{"compound": "GeZrO4", "space_group": "Cmmm", "method": "DFT-PBEsol", "θD from the mean sound velocity [K]": 648.1, "hole effective mass (harmonic mean over directions) [mₑ]": 1.686}
{"compound": "NbTaC2", "space_group": "P4/mmm", "method": "DFT-r2SCAN", "θD from the mean sound velocity [K]": 664.9}
{"compound": "LaAgLi", "space_group": "P-6m2", "method": "vdW-DF", "θD from the mean sound velocity [K]": 176.8}
{"compound": "InGa3P4", "space_group": "P-4m2", "method": "DFT-PBEsol", "θD from the mean sound velocity [K]": 388.4}